- slab model of the monoclinic ZrO2 (010) surface (P21/c, free-standing, 6 cation layers), each surface carrying 3 added H2O per 27 Å²: one-shot HSE06 on r²SCAN+rVV10 orbitals and geometries (remark: this method missed its lab check; some molecules are loosely bound and turn easily; sensitive to the arrangement of H; the k-mesh can miss a band edge) ionisation energy (from the bulk band edge, mean of both faces) 6.50 eV